Simulation summary

Calculations on tetragonal Ga₂GeMgN₄ (I4̄2m) with DFT-HSE06 yield a theoretical smallest direct gap of 3.429 eV.
Calculations on orthorhombic ordered Si₀.₅Sn₀.₅ (Fmmm) with DFT-HSE06 yield a N(E) within ~0.4 eV of EF of 0.053 states/eV per atom.
Calculations on the (001) orthorhombic Ga₃Sr₂ surface (Cmcm) (d_slab = 6.5 Å) with DFT-r2SCAN yield an average nearest-neighbor distance ⟨dNN⟩ of 2.794 Å, a film thickness (nucleus to nucleus) of 4.282 Å and a shortest interatomic contact of 2.433 Å.
With r2SCAN+SOC, we obtain for a neutral S vacancy in NiTeS2 (R-3m) (28-atom cell) a N(E) within ~0.4 eV of EF of 0.547 states/eV per atom.
Calculations on ScGa2AlN4 (P-4m2) with DD-RSH-CAM yield a theoretical largest Eg near the Fermi energy of 3.893 eV and a theoretical HOMO-LUMO energy gap ΔEHL of 3.893 eV.
With PET-OMat-S (machine-learned potential), we obtain for cubic CSb₂Ti₆ (Fm3̄m) (remark: without LO-TO splitting) an ω_max(Γ) of 566 cm-1.
With PET-OMAD-S (machine-learned potential), we obtain for rhombohedral ordered In₀.₂₅Al₀.₇₅As₀.₇₅Sb₀.₂₅ (R3m) a wavenumber of the lowest-lying optical phonon at the Brillouin zone centre (negative if imaginary) of 40.24 cm-1.
Calculations on magnesium on the barium site (site 1 of 2) in orthorhombic BaO₃Ti (C222₁) (1-in-6 replacement) with DFT-r2SCAN yield a substitutional energy of 2.42 eV.
Calculations on Bi2SeSCl2 (Pmc21) with r2SCAN+D3(BJ) yield a theoretical energy gap of 2.15 eV.
With MS0, we obtain for I substituting for Se (site 2 of 2) in Y8GaSe4S3 (R-3m) (1 in 8) (remark: doubtful: it includes the strain energy of another functional's geometry) a substitutional energy of 2.35 eV.
With DFT-r2SCAN, we obtain for phosphorus on the oxygen site (3-fold site) in rhombohedral Mn₂O₆SnZn (R3) (1-in-24 replacement) a theoretical HOMO-LUMO energy gap ΔEHL of 0.000 eV.
With DSH, we obtain for lead on the chromium site in β-AsCrO₄ (1-in-8 replacement) a total spin moment per cell of 20 μ_B and a largest local spin magnetic moment μ_spin of 2.955 μ_B.
With DFT-r2SCAN, we obtain for the (100) monoclinic B₂Ba₂CoO₆ surface (C2/m) (d_slab = 12.5 Å) (remark: not the ground state) a surface energy γ of 0.75 J/m2.
Calculations on a (110) film of SrTiF6 (about 9 Å thick (on the ordered crystal's own axes)) with HISS yield an electron affinity of 4.20 eV.
Calculations on tetragonal La₂PdRh₂ (P4/mbm) with DFT-HSE06 yield a N(E) within ~0.2 eV of EF of 0.308 states/eV per atom.
Calculations on a thin film exposing the (100) face of CaY₂Zn₂ (approximately 12 Å thick, indexed in the unit cell of the ordered structure) with DFT-HSE06 yield a workfunction of 3.52 eV.
With DFT-PBEsol, we obtain for monoclinic AlBaIrSr (Cm) a lattice parameter along the a axis of 7.451 Å, a unit-cell edge length b of 4.304 Å, a c-axis length of 8.736 Å, a calculated density of 5.492 g cm⁻³, an average nearest-neighbor distance ⟨dNN⟩ of 2.877 Å and a mean interatomic distance between aluminum and its 3 nearest neighbouring atoms of 2.485 Å.
Calculations on a neutral vacant hafnium site in hexagonal ordered Hf₀.₅Zr₀.₅ (P6̄m2) (+3% biaxial strain in the (0001) plane, 36-atom supercell) with DFT-PBEsol yield an average outward displacement of the defect's nearest neighbors of -0.019 Å and a largest displacement of a host atom of 0.044 Å.
With DD-r2SCANH, we obtain for gold on the tin site in orthorhombic Cd₂O₄Sn (Pbam) (1-in-4 replacement) (remark: doubtful: a hybrid seldom loses a moment, so this one has probably kept a false state from its start) a theoretical largest Eg near the Fermi energy of 1.524 eV, a theoretical HOMO-LUMO energy gap ΔEHL of 0.000 eV, a total spin moment per cell of 0.000 μ_B and a largest local spin magnetic moment μ_spin of 0.001 μ_B.
With DFT-PBEsol, we obtain for Mg2Ti3In (Amm2) a heat of formation of 0.09 eV/atom.
With DFT-PBEsol, we obtain for the (010) monoclinic GeNiY₂ surface (P2₁/m) (d_slab = 4.1 Å) a theoretical energy gap of 0.00 eV.
With DFT-HSE06, we obtain for the (112̄0) rhombohedral O₁₂ReSc₆ surface (R3̄) (d_slab = 9.2 Å) a largest local spin magnetic moment μ_spin of 0.468 μ_B.
With r2SCAN+rVV10, we obtain for the (100) surface of Hf3CoGe2 (Pnma) (5.3 Å film) a N(E) within ~0.2 eV of EF of 0.755 states/eV per atom.
With DFT-PBEsol, we obtain for tetragonal Mo₆NbTi (P4/mmm) a cell volume per atom of 15.5 Å³ per atom.
Calculations on an ultrathin sheet of monoclinic ordered Hf₀.₅Ti₀.₅SSe (C2/m) (number of layers: 2) with r2SCAN+D3(BJ) yield an E_vac − E_VBM of 5.84 eV.
Calculations on triclinic ordered Al₀.₆₂₅Ga₀.₃₇₅P₀.₅As₀.₅ (P1) with DFT-PBEsol yield a mean interatomic distance between gallium and its 6 nearest neighbouring atoms of 2.597 Å.
With DFT-HSE06, we obtain for Na substituting for Zr in HfZrAg (I4mm) (1 in 9) a N(E) within ~0.4 eV of EF of 0.453 states/eV per atom.
Calculations on orthorhombic ordered Mg₀.₄Zn₀.₄Cd₀.₂O (Imm2) with DFT-r2SCAN yield a cell volume per atom of 12.6 Å³ per atom.
Calculations on a neutral W-on-Mo antisite in TaW2Mo (Imm2) (36-atom cell) with DFT-r2SCAN yield an average outward displacement of the defect's nearest neighbors of 0.003 Å and a largest displacement of a host atom of 0.006 Å.
Calculations on a neutral vacant yttrium site (site 2 of 3) in triclinic I₁₀RuY₆ (P1̄) (34 atoms per supercell, pure elements as reference) with MACE-MPA-0 (machine-learned potential) yield a defect formation energy of 1.82 eV.
Calculations on the (100) B11 AuTi surface (P4/nmm) (d_slab = 9.9 Å) with DFT-HSE06 yield a theoretical energy gap of 0.00 eV.
With DFT-HSE06, we obtain for indium on the gallium site in chalcopyrite AgGaS₂ (6.25% In-doped) a theoretical largest Eg near the Fermi energy of 2.172 eV and a theoretical HOMO-LUMO energy gap ΔEHL of 2.172 eV. In experiments on undoped AgGaS2 (I-42d), the band gap is 2.7 eV (300 K, thermal gap).